Computed values

r²SCAN+rVV10 run on K3PaS8 (space group I-42m) finished: effective mass of conduction electrons within the a–b plane = 14 m0, electron effective mass along c = 10 m0
r²SCAN run on Ba2Ag2Au15 (space group R-3m) finished: density of states at the Fermi energy including spin-orbit interaction = 0.23 per eV per atom
r²SCAN+rVV10 run on Cd4Te2SeS (space group I-42m, #121) finished: dE_g/dP = 40.2 meV/GPa, computed band gap volume deformation potential = -1.99 eV, computed change in the smallest direct energy gap per unit volumetric strain = -1.99 eV, inverse volume compressibility = 49.6 GPa
r²SCAN run on Sc3Ni4Si4 (space group Immm, #71) finished: average volume of scandium atoms by Bader partitioning = 10.6 Å3, average volume of nickel atoms by Bader partitioning = 15.1 Å3, average volume of silicon atoms by Bader partitioning = 16.7 Å3
r²SCAN run on BaRhIn6 (space group P4/mmm, #123) finished: average volume of barium atoms by Bader partitioning = 29.0 Å3, average volume of rhodium atoms by Bader partitioning = 23.0 Å3, average volume of indium atoms by Bader partitioning = 26.2 Å3
r²SCAN+rVV10 run on Y6BTe5 (space group C2/m) finished: density of states at the Fermi energy including spin-orbit interaction = 0.49 per eV per atom
r²SCAN run on Y2Pt8B (space group Amm2) finished: density of states at the Fermi energy including spin-orbit interaction = 0.42 per eV per atom, E_coh (SOC) = 5.87 eV per atom
r²SCAN+U+rVV10 run on Rb3VCl6 (space group C2/c, #15) finished: bulk modulus = 22 GPa
r²SCAN run on Ag3Bi3NpS8 (space group R-3m) finished: me* = 0.59 m0
r²SCAN run on NiSn2 (space group P-1) finished: ε2^inter(0.5 eV) = 78, ε2^inter(0.75 eV) = 57, ε2^inter(1 eV) = 44, ε2^inter(1.25 eV) = 40, ε2^inter(1.5 eV) = 35, ε2^inter(2 eV) = 22
r²SCAN run on Y3RhIr2 (space group P4/mmm) finished: L* (CIELAB colour) = 77, color coordinate a* = 5, CIELAB b* = 25, chroma in the CIE L*a*b* colour space = 26
r²SCAN+rVV10 run on MgSbS2Br (space group C2/m, #12) finished: electron effective mass along b = 0.20 m0, effective electron mass at 22° to the ab-plane normal = 0.96 m0, effective mass of electrons at an angle of 14° to [10−1] = 6.2 m0
r²SCAN run on PtCuZn4 (space group C2/m) finished: density of states at the Fermi energy including spin-orbit interaction = 0.28 per eV per atom, E_coh (SOC) = 2.75 eV per atom
r²SCAN run on UNiRuPt (space group Pmmm, #47) finished: ε2^inter(3 eV) = 32, ε2^inter(5 eV) = 15
r²SCAN run on Ca6AuZn5 (space group Cmmm, #65) finished: volume-specific absorption cross-section σ_abs/V of a small sphere in H₂O (400–700 nm) = 38 μm²/μm³, volume-specific absorption cross-section σ_abs/V of a small sphere in H₂O (700–1350 nm) = 4.4 μm²/μm³
r²SCAN run on Sc5RhPt4 (space group P4/mmm) finished: N_3d(EF) of Sc in states/(eV·Sc atom) = 0.43, N_4d(EF) of Rh in states/(eV·Rh atom) = 0.44, N_5d(EF) of Pt in states/(eV·Pt atom) = 0.23